{"compound": "gaseous Si(OMe)3(OEt)", "system": "name: ethoxytrimethoxysilane", "method": "G0W0@ωB97X-D3(BJ)//ωB97X-D3(BJ)", "ionization energy of occupied level 7, counted from the highest, degenerate levels grouped [eV]": 14.7, "ionization energy of occupied level 8, counted from the highest, degenerate levels grouped [eV]": 15.2, "ionization energy of occupied level 9, counted from the highest, degenerate levels grouped [eV]": 15.4, "ionization energy of occupied level 10, counted from the highest, degenerate levels grouped [eV]": 15.7, "ionization energy of occupied level 11, counted from the highest, degenerate levels grouped [eV]": 16.0, "ionization energy of occupied level 12, counted from the highest, degenerate levels grouped [eV]": 16.7}
{"compound": "SiO2 on Si0.5Ge0.5(001) strained to Si", "system": "Si dangling bond (backed by two Si and one Ge, a model of the Pb1 centre) near the interface, 1.0 Å into the Si0.5Ge0.5 from interface 1, total charge 0, reaction: Si-H → H in one of that atom's back bonds", "method": "r2SCAN + harmonic transition-state theory", "remark": "one path at one site in one model; only H's modes are counted, with one too many at the saddle; no tunnelling; the same calculation in HSE06 missed its lab check", "forward H/D kinetic isotope effect at 125 °C": 1.2, "forward H/D kinetic isotope effect at 400 °C": 1.1}
{"compound": "As on a Si site at the Si-terminated NiSi2(111)/N-terminated TiN(111) coincidence interface", "system": "one solute atom per 0.88 nm², matched at 7:12 surface cells, rotated by 10.9°, TiN strained by -2.8% and -2.8%", "method": "RPBE", "remark": "the same calculation in r2SCAN missed its lab check; an idealized interface, with no sites tried inside the TiN; the conductor would break within itself first; the fracture surfaces are metastable", "ΔW_sep per solute atom (Rice-Wang), solute on the NiSi2 fracture surface, negative for embrittlement [eV]": -1.25}
{"compound": "the reactant complex of the gas-phase abstraction Ru(C6H6)(chd) + F → Ru(cyclo[CH2CHCHCHCHCH])(C6H6) + HF", "system": "doublet; chd: 1,3-cyclohexadiene", "method": "PW6B95-D3(BJ)//ωB97X-D3(BJ)", "remark": "not checked against measurements", "enthalpy change from the free reactants at 298 K [kJ/mol]": -237.0}
{"compound": "cubic rhodium aluminide", "space_group": "Pm-3m", "system": "Cd_Al defect, rich limits set by the pure elements or spontaneous vacancies, ignoring other compounds", "method": "r²SCAN", "remark": "not checked against measurements", "dissolution energy of Cd from bulk Cd (Rh-rich) [eV]": -0.04, "dissolution energy of Cd from bulk Cd (Al-rich) [eV]": 1.74}
{"compound": "zircon-type hafnium silicate", "system": "Mn_Hf defect, charge -1, spin 2, about C2v symmetry, nucleus: Si with 4 O at 1.63 to 1.64 Å, 3.62 Å from the atom with the most spin, mean of 2 alike", "method": "DD-PBE0 on HSE06 geometries", "remark": "the isotropic part lacks core polarization", "²⁹Si Fermi contact term [MHz]": -2.16, "axial component b of the ²⁹Si hyperfine tensor (A∥ = a + 2b) [MHz]": -0.42}
{"compound": "amorphous SiO2 with a surface OH density of 4.1 nm⁻²", "system": "reaction (O)2Si(OEt)2* + H2O → (O)2Si(OH)(OEt)* + EtOH (co-reactant's ligand exchange; following O-H* + Si(OEt)4 → O-Si(OEt)3* + EtOH and then O-H* + O-Si(OEt)3* → (O)2Si(OEt)2* + EtOH; the grafted Si is bonded to two O of the surface), 1.45 nm² cell", "method": "rev-vdW-DF2//r2SCAN+rVV10", "remark": "not checked against measurements; one patch of a glass that a learned potential made", "adsorption energy prior to reaction (negative values indicate binding) [eV]": -0.47, "overall reaction energy ΔE (isolated reactants → isolated products) [eV]": 0.26, "reaction energy at the best site found, after byproduct desorption and relative to the separated reactants [eV]": 0.03, "energy change on going from infinitely separated reactants to surface-bound products, before any desorb [eV]": -0.44, "volatile by-product desorption energy [eV]": 0.70}
{"compound": "amorphous phase of In-Ga-Zn-O with 2:1:3 cation stoichiometry", "system": "Ga atom (with a share of the trapped electrons; neighbours O at 1.91, 1.92 and 1.99 Å; nearest metal Zn at 2.59 Å; 1.39 Å from the defect) at an O vacancy (charge 0; the missing O was bonded to 1 Ga and 2 Zn; nearest metals Ga at 1.4 Å, Zn at 1.5 Å, Zn at 2.1 Å, Zn at 3.1 Å and In at 3.5 Å)", "method": "LAK on r2SCAN geometries", "remark": "such values missed their lab check; a learned potential made the glass", "⁷¹Ga quadrupolar coupling constant C_Q [MHz]": -24.2, "quadrupolar asymmetry parameter ηQ": 0.66}
{"compound": "reaction Rh(acac)(CO)2* → Rh(CO)2* + acac* on Rh(211) precovered with 1.7 acac per nm²", "system": "1.78 nm² cell, acac: acetylacetonate", "method": "harmonic transition-state theory on optB88-vdW//rev-vdW-DF2", "remark": "the same calculation in rev-vdW-DF2 missed its lab check on clean surfaces' barriers; any barrier to entering the layer is left out; may be too fast, as any rise to the separated fragments isn't counted", "log10 of the reactive sticking probability at 300 °C, assuming no blocking by the layer": 0.0}
{"compound": "near-interface Si dangling bond (back-bonds to 2 Si, 1 O) with its Si replaced by As, HfO2 on Si(001)", "system": "0.5 Å into the Si from interface 1, the upper (001) face of Si against HfO2", "method": "HSE", "remark": "one site in one model", "total spin magnetisation in charge state -1 [μ_B]": 1, "distance from the As atom to its nearest bonded neighbor, Si, in the -1 charge state [Å]": 2.368, "atomic charge of As in the intrinsic atomic orbital basis, charge state -1 [e]": -0.07, "maximum on-site spin moment from Hirshfeld partitioning, on As, charge state -1 [μ_B]": 0.68}
{"compound": "the reaction Ir(MeCp)(cod)* → Ir(MeCp)* + cod* on Ir(211) precovered with 7.7 CO per nm²", "system": "1.82 nm² cell, cod: 1,5-cyclooctadiene", "method": "harmonic transition-state theory on r2SCAN+rVV10//rev-vdW-DF2", "remark": "the same calculation in rev-vdW-DF2 missed its lab check on clean surfaces' barriers; a lower path may have been missed; DFT didn't follow the whole path; may be too fast, as any rise to the separated fragments isn't counted", "log10 of the forward rate constant in s⁻¹ at 200 °C": -0.8, "log10 of the forward rate constant in s⁻¹ at 300 °C": 1.6, "log10 of the forward rate constant in s⁻¹ at 400 °C": 3.2, "log10 of the reactive sticking probability at 300 °C, assuming no blocking by the layer": -1.4}
{"compound": "one H2O molecule on free-standing graphene with a divacancy whose 4 rim atoms are replaced by N", "method": "rev-vdW-DF2 on r2SCAN+rVV10 geometries", "remark": "r2SCAN+rVV10 missed its lab check on the few such cases measured; one such state, which may not be the lowest", "energy relative to the free gas, dissociated and chemisorbed [eV]": -0.28}
{"compound": "silicon (100)-(2×1) with a single chlorine on each dimer atom", "system": "etch step (*Si)2(*SiCl)SiCl + Cl(g) → (*Si)(*SiCl)SiCl2 + *Si• (Cl• breaking the Si-Si back bond; biaxially strained by +2%), 1.23 nm² cell", "method": "HSE06-D3(BJ)//r2SCAN+rVV10 with a CCSD(T) cluster correction", "remark": "not checked against measurements; without the halogen atom's spin-orbit coupling", "pre-reaction adsorption energy, negative for a bound state [eV]": -0.05, "ΔE_rxn (separated reactants → product) [eV]": -1.31}
{"compound": "H2PO4⁻-induced Si–N scission of Si(OSiH3)3-NHSiH3 (SiON cluster model) in water", "system": "3 further explicit waters, etchant at 1 mol/L, associative path", "method": "PBE0-D3(BJ)/SMD//B3LYP-D4", "remark": "this method missed its lab check", "ΔG of the product complex vs. separated reactants (25 °C) [kJ/mol]": -9.1}
{"compound": "amorphous-phase La2Si2O7", "system": "reaction Si-O + H2S → Si-SH + H-O of one molecule with one Si-O bond, at one 1.65 Å bond picked for a low transition state, with the attacked Si bonded to 4 O, and the leaving O to 1 Si and 2 La at angles of 96° and 108° to the bond, in the product", "method": "r2SCAN+rVV10", "remark": "a learned potential made the glass; other bonds change too; the molecule falls apart with no barrier; the attacked bond doesn't fully break", "r(Si_attacked–O_leaving) [Å]": 1.70, "Si–S distance (attacked atom to the molecule's S) [Å]": 2.46, "d(S_molecule–H_transferred) [Å]": 2.58, "distance between the leaving O and the transferred H [Å]": 1.02}
{"compound": "monoclinic HfO2", "space_group": "P21/c", "system": "C on O's site next to Ca on Hf's site, charge -1, spin 1/2, on the O site with 3 Hf at a mean 2.08 Å, about C1 symmetry, nucleus: Hf with 7 O at 2.04 to 2.23 Å, 3.11 Å from the atom with the most spin", "method": "r2SCAN on HSE06 geometries", "remark": "the isotropic part lacks core polarization", "¹⁷⁷Hf Fermi contact hyperfine interaction [MHz]": 25.1, "dipolar ¹⁷⁷Hf hyperfine coupling constant T (A∥ = a_iso + 2T) [MHz]": 1.62}
{"compound": "m-zirconia", "system": "Si_Zr–Si_Zr complex, charge -1, spin 1/2, about C1 symmetry, nucleus: Zr with 7 O at 2.08 to 2.46 Å, with the most spin", "method": "HSE", "remark": "hardly checked against measurements for such a metal; this charge is never the stable one; much of the isotropic part may be the PAW potential's error; the isotropic part is numerically unsure by about 3 MHz; the orbital term is left out, and may be large; the isotropic part lacks core polarization", "⁹¹Zr isotropic hyperfine coupling constant [MHz]": 54.9}
{"compound": "amorphous GeSe2", "system": "reaction Ge-Se + H2S → Ge-SH + H-Se of one molecule with one Ge-Se bond, at one 2.36 Å bond picked as typical, with the attacked Ge bonded to 4 Se, and the leaving Se to 2 Ge at an angle of 102° to the bond", "method": "PBE0-D3(BJ) on r2SCAN+rVV10 geometries", "remark": "the same calculation in r2SCAN+rVV10 missed its lab check on reaction energies; a learned potential made the glass", "energy change on reaction, starting from the free gas and the gas-free glass (negative when favoured) [eV]": 0.38}
{"compound": "bare Ru(10-10) substrate", "system": "ordered monolayer of the phosphonic acid C8H19O3P (R-PO(OH)2 → RPO3H* + ½ H2, R = octyl), 3.49 molecules per nm², 2 per cell", "method": "BEEF-vdW on rev-vdW-DF2 geometries", "remark": "not checked against measurements", "grafting energy per molecule from the vapour onto the ungrafted surface (favourable when negative) [eV]": -2.34, "substrate work function before coating [eV]": 4.95}
{"compound": "amorphous-phase Sc2O3", "system": "one Ne atom, at one cell's bottleneck, in a ring of 3 Sc and 3 O atoms, centred 1.8 Å from the nearest atom of the undisturbed glass, closest contact Ne to O 2.15 Å", "method": "r2SCAN on r2SCAN+rVV10 geometries", "remark": "not checked against measurements; a learned potential made the glass", "permeation energy barrier ΔE_perm (top of the easiest pathway through the glass, with the free gas as zero) [eV]": 2.99, "migration barrier from the lowest-energy site to the highest saddle point on the most favorable path through the glass [eV]": 1.79}
{"compound": "the reaction MoH2(EtCp)2* → MoH2(cyclo[C(CHCH3)CHCHCHCH])(EtCp)* + H* on Mo(110) precovered with 1.7 (EtCp) per nm²", "system": "1.75 nm² cell", "method": "harmonic transition-state theory on RPBE//rev-vdW-DF2", "remark": "an adsorbate's ring lies on the surface, and has nearly left its metal; may be too fast, as any rise to the separated fragments isn't counted", "log10 of the forward rate constant in s⁻¹ at 200 °C": 2.2, "log10 of the forward rate constant in s⁻¹ at 300 °C": 4.1, "log10 of the forward rate constant in s⁻¹ at 400 °C": 5.5}
{"compound": "heavily cadmium-doped InAlP2 (P-4m2) with 12.5% aluminum-site substitution (1.4×10²¹ cm⁻³)", "system": "ordered alloy, periodic array of neutral dopants, at the undoped r2SCAN lattice, no spin-orbit coupling", "method": "TASK on r2SCAN geometries", "remark": "not checked against measurements; the band is ill-defined at some k-points", "spectral weight retained by the unfolded band at EF [%]": 66, "Cd contribution to the band at the Fermi level [%]": 6.0, "site-projected band weight at the Fermi surface (replaced atom, before doping) [%]": 0.7}
{"compound": "the gas-phase reaction MoH2Cp2 + Si(NH2)4 → MoH2(NH2)Cp + Si(NH2)3(cyclo[CHCHCHCHCH])", "system": "second reactant: a molecular model of an amino group; surface modeled: silicon nitride", "method": "transition-state theory with Eckart tunneling on PW6B95-D3(BJ)//ωB97X-D3(BJ)", "remark": "not checked against measurements; another of the model's groups binds in the highest saddle, which may lie too low; a lower saddle may exist", "log₁₀ of the rate coefficient in cm³ molecule⁻¹ s⁻¹ at 100 °C in the high-pressure limit": -50.0, "log₁₀ of the rate coefficient in cm³ molecule⁻¹ s⁻¹ at 200 °C in the high-pressure limit": -42.8, "log₁₀ of the rate coefficient in cm³ molecule⁻¹ s⁻¹ at 300 °C in the high-pressure limit": -38.0, "log₁₀ of the rate coefficient in cm³ molecule⁻¹ s⁻¹ at 400 °C in the high-pressure limit": -34.7}
{"compound": "O vacancy near the interface of an amorphous HfO2 layer on a MoS2 monolayer", "system": "5.2 Å into the amorphous HfO2 from interface 1, at a site bonded to 4 Hf", "method": "HSE06+D3(BJ)", "remark": "one site in one model; one charge is only metastable; a nearby site is lower; a lower state of another sort isn't counted; not converged with the cell's size; a lower structure may be missing; this method missed its lab check; includes rebonding", "configuration-coordinate difference ΔQ between the +2 and 0 charge states [amu^½ Å]": 19.9}